Calculated properties

RPBE//rev-vdW-DF2 predicts that the loss of one H atom from adsorbed CH₃CH₂OH to the Mo(110) surface, leaving CH₃CHOH* and H*, at an oxygen precoverage of 10.7 atoms per nm² (1.12 nm² cell) (remark: the layer rearranges into a lower form than its reference; the layer has a lower arrangement that the search missed) has a reverse activation barrier from the separately adsorbed products of 1.18 eV.
RPBE//rev-vdW-DF2 predicts that H transfer to the surface (Si₃H₈* → SiH₃SiH₂SiH₂* + H*) on the Si-terminated NiSi₂(111) slab with a preadsorbed Ni layer of 15.6 atoms nm⁻² (1.15 nm² cell) (remark: an adsorbate has partly split; an adsorbed state may be short-lived) has a reverse activation barrier from the separately adsorbed products of 0.78 eV.
optB88-vdW//rev-vdW-DF2 gives the reaction Rh(Cp)* → Rh(cyclo[CCHCHCHCH])* + H* on Si-terminated MnP-type RhSi(011) (axes b < a < c) precovered with 15.2 Si per nm² (1.58 nm² cell) (remark: the same calculation in rev-vdW-DF2 missed its lab check on clean surfaces' barriers; the surface itself rearranges; an adsorbed state may be short-lived) a reverse activation barrier from the separately adsorbed products of 2.00 eV.
RPBE//rev-vdW-DF2 gives the reaction MoCl5* → MoCl4* + Cl* on Si-terminated Mo3Si(110) precovered with 8.9 Si per nm² (1.35 nm² cell) (remark: further bonds break past the saddle) a reverse activation barrier from the separately adsorbed products of 0.80 eV, an energy of the activated complex relative to the reactant in the gas phase of -0.89 eV and a transition-state destabilisation relative to the clean surface, both energies referenced to the gas (positive = less stable) of 0.86 eV.
optB88-vdW//rev-vdW-DF2 gives the reaction Si3H8* → SiH3SiH2* + SiH3* on Si-terminated NbSi2(10-12) precovered with 7.8 CH3O per nm² (1.53 nm² cell) (remark: the same calculation in rev-vdW-DF2 missed its lab check on clean surfaces' barriers; the surface itself rearranges; an adsorbed state may be short-lived; the layer rearranges into a higher form than its reference, and a lower one may exist; only an estimate, as no saddle converged) a reverse activation barrier from the separately adsorbed products of 1.44 eV.
r²SCAN+rVV10//rev-vdW-DF2 gives the surface step SiH₄* + F* → SiH₃* + HF* on the Si-terminated (112) surface of tetragonal WSi₂ with 16.9 pre-adsorbed F per nm² (1.24 nm² cell) (remark: the same calculation in rev-vdW-DF2 missed its lab check on clean surfaces' barriers; the surface itself rearranges; the layer rearranges into a higher form than its reference, and a lower one may exist; the layer has a lower arrangement that the search missed; may include a further rebuilding of the surface) a reverse activation barrier from the separately adsorbed products of 1.23 eV.
optB88-vdW//rev-vdW-DF2 gives HCHO* → HCO* + H* on Ru(0001) precovered with 2.0 CH₂CHCHCH₂/nm² (1.02 nm² cell) (remark: the same calculation in rev-vdW-DF2 missed its lab check on clean surfaces' barriers; an adsorbed state may be short-lived) a reverse activation barrier from the separately adsorbed products of 0.63 eV.
RPBE//rev-vdW-DF2 gives the reaction CN* → C* + N* on Ru/Si-terminated CsCl-type RuSi(110) precovered with 14.4 Si per nm² (0.97 nm² cell) (remark: the surface itself rearranges; only an estimate, as no saddle converged) a reverse activation barrier from the separately adsorbed products of 2.69 eV and a transition-state destabilisation relative to the clean surface, both energies referenced to the gas (positive = less stable) of -0.93 eV.
rev-vdW-DF2 gives the reaction SiH₂I₂* → SiH₂I* + I* on Ni/Si-terminated NiSi(111) precovered with 5.2 I per nm² (1.16 nm² cell) (remark: this method missed its lab check on clean surfaces' barriers; the layer rearranges into a higher form than its reference, and a lower one may exist; an adsorbed state may be short-lived; the surface itself rearranges) a reverse activation barrier from the separately adsorbed products of 1.25 eV.
r²SCAN+rVV10//rev-vdW-DF2 predicts that the elementary step Si₃H₈* → SiH₃SiHSiH₃* + H* on CoSi₂(111) (Si termination) with N,N'-diisopropylacetamidinate pre-adsorbed at 1.3 per nm² (1.49 nm² cell, iPr-amd: N,N'-diisopropylacetamidinate) (remark: the same calculation in rev-vdW-DF2 missed its lab check on clean surfaces' barriers; an adsorbed state may be short-lived) has a reverse activation barrier from the separately adsorbed products of 1.75 eV.
rev-vdW-DF2 predicts that the surface reaction HCOOH* → COOH* + H* over Ir(211) in the presence of 1.6 adsorbed acac groups per nm² (1.82 nm² cell, acac: acetylacetonate) (remark: this method missed its lab check on clean surfaces' barriers; the layer has a lower arrangement that the search missed; counts from the reactant's rearranged layer; the top may be too high, as its layer is in a higher form than the reactant's; the search may have missed a lower arrangement of the layer) has a reverse activation barrier from the separately adsorbed products of 1.46 eV.
RPBE//rev-vdW-DF2 predicts that SiH₃CH₃* → CH₃* + SiH₃* on the Co/Si-terminated CoSi(100) surface with 20.5 preadsorbed Co atoms/nm² (1.17 nm² cell) (remark: an adsorbed state may be short-lived; the path may rise further; only an estimate, as no saddle converged; further bonds break past the saddle) has a reverse activation barrier from the separately adsorbed products of 0.60 eV.
rev-vdW-DF2 predicts that the surface step SiH₄* + Br* → SiH₃* + HBr* on the Si-terminated (112) surface of tetragonal MoSi₂ with 6.5 pre-adsorbed Br per nm² (1.24 nm² cell) (remark: this method missed its lab check on clean surfaces' barriers; the surface itself rearranges; the layer rearranges into a higher form than its reference, and a lower one may exist; the layer has a lower arrangement that the search missed) has a reverse activation barrier from the separately adsorbed products of 1.12 eV.
rev-vdW-DF2 gives the reaction Al(CH₃)₃* → Al(CH₃)₂* + CH₃* on Al-terminated θ-CuAl₂(001) precovered with 2.2 dmap per nm² (1.83 nm² cell, dmap: 1-dimethylamino-2-propoxide) (remark: this method missed its lab check on clean surfaces' barriers; the surface itself rearranges; the layer rearranges into a higher form than its reference, and a lower one may exist; getting through the layer probably has a higher barrier) a reverse activation barrier from the separately adsorbed products of 0.73 eV.
rev-vdW-DF2 predicts that the reaction Si3H8* + Cl* → SiH3SiH2SiH2* + HCl* on Ni-terminated δ-Ni2Si(100) (axes b < a < c) precovered with 5.7 Cl per nm² (1.05 nm² cell) (remark: this method missed its lab check on clean surfaces' barriers; an adsorbed state may be short-lived; an adsorbate has partly split; the barrier may be too high, as the path starts above the reactants' lowest state; the layer rearranges into a higher form than its reference, and a lower one may exist; close to its periodic image, so may depend on the cell's size) has a reverse activation barrier from the separately adsorbed products of 1.65 eV.
r²SCAN+rVV10//rev-vdW-DF2 predicts that the reaction SiH3Cl* → SiH2Cl* + H* on Si-terminated PtSi(011) (axes b < a < c) precovered with 6.3 Cl per nm² (1.58 nm² cell) (remark: the same calculation in rev-vdW-DF2 missed its lab check on clean surfaces' barriers; the surface itself rearranges) has a reverse activation barrier from the separately adsorbed products of 0.79 eV.